{"formula": "Rb3Nb5O10", "sg": "Amm2", "xc": "r2SCAN meta-GGA", "theoretical density [g cm⁻³]": 5.49, "cohesive energy of the solid [eV/atom]": 6.03, "density of states at the Fermi energy [per eV per atom]": 0.307}